{"compound": "Sb2SSeI2", "system": "sheet, -3% biaxial strain in its plane", "method": "PBEsol+D3(BJ)", "remark": "doubtful", "m_h* (harmonic average over directions) [mₑ]": 0.911}